Calculated properties

PBE0-D3(BJ) on r²SCAN+rVV10 geometries run on hydrogenated amorphous silicon-carbon alloy (a-SiC:H) with 42 at.% H (model composition Si₄₀C₄₄H₆₀), one HCl molecule (remark: not checked against measurements; the glass is a bond-switching model; for the intact gas, which may also react with the glass; in some cells a lower path may be missing, or the gas reacts beyond the saddle) finished: median E_a for permeation (highest transition state on the easiest route through the glass vs. the free gas, n = 5 cells) = 1.99 eV, median migration energy E_m of 5 model cells (deepest site to the peak of the lowest-barrier path across the glass) = 2.04 eV
r²SCAN+rVV10 run on organosilicate glass (SiCOH) with one methyl group to three Si (modelled as Si30C10O55H30), one NO molecule, at one cell's bottleneck, centred 1.8 Å from the nearest atom of the undisturbed glass, closest contact O to H 2.44 Å (remark: not checked against measurements; the glass is a bond-switching model; the search can miss sites where the gas takes an electron or reacts; the top is approximate, as no saddle converged) finished: activation energy for permeation, from the gas phase to the top of the easiest path through the glass = -0.04 eV, E_TS − E_min for diffusion (TS: highest point of the easiest path through the glass, min: lowest-energy site) = 0.25 eV, zero-point contribution to the permeation barrier = 0.02 eV
PBE0-D3(BJ) on r²SCAN+rVV10 geometries run on amorphous H₁₂Si₁₀₈ (a-Si:H, 10 at.% H), one NH3 molecule, at the bottleneck of one cell, 12-membered Si ring, centered 2.25 Å from the nearest atom of the unperturbed glass, shortest contact H–H 1.79 Å (remark: not checked against measurements; a learned potential made the glass; bonds of the glass change; for the intact gas, which may also react with the glass; another electronic state may be lower; a lower path may be missing) finished: activation energy for permeation, from the gas phase to the top of the easiest path through the glass = 2.54 eV
PBE0-D3(BJ) on r²SCAN+rVV10 geometries run on a-SiBCN (8 at.% H, Si₂₈B₂₄N₅₄C₈H₁₀ supercell), one CO molecule, in the ring of 8 Si, 3 B and 11 N atoms forming one cell's bottleneck, centered 2 Å from the closest atom of the undeformed glass, with a closest contact of 2.20 Å between O and H (remark: not checked against measurements; the glass is a bond-switching model; for the intact gas, which may also react with the glass) finished: activation energy for permeation, from the gas phase to the top of the easiest path through the glass = 0.92 eV